Calculated properties

* SiO$_{2}$(101) (α-cristobalite, single SiOH: 4.9 nm⁻²), Pd atom (in a molecule with no bond to the surface; bonded to 4 O) of intact adsorbed Pd(acac)2, adsorbed at an areal density of 0.61/nm²: r²SCAN+rVV10 minimum Pd–O bond length 1.97 Å, longest Pd–O bond length 1.99 Å, height h above the top non-H atom of the adsorbate-free slab 1.8 Å